According to rev-vdW-DF2//r2SCAN+rVV10, the etch step (*Ge)2(*GeF)GeF → (*Ge)2GeF2 + *Ge (F moving from its neighbour; once the site has reacted with 1 F2) on clean germanium (100) surface with buckled Ge-Ge dimers and p(2×2) periodicity (1.28 nm² cell) (remark: r2SCAN+rVV10 missed its lab check on barriers) has an activation barrier of 1.23 eV and a reverse barrier of 0.24 eV.
At the ωB97M-V//r2SCAN+rVV10 level, the reaction SnH3* → SnH* + H2(g) (elimination from an adsorbed fragment; the group's H leaves with one of its own H atoms) at the two atoms of one dimer (Ge-SnH3 and Ge-H) on otherwise H-covered Si(001)-2×1 (2.36 nm² cell) (remark: not checked against measurements; a higher saddle may lie on the way; the surface rearranged as it relaxed) shows an activation barrier of 1.54 eV and a reverse barrier (from the adsorbed products) of 0.93 eV.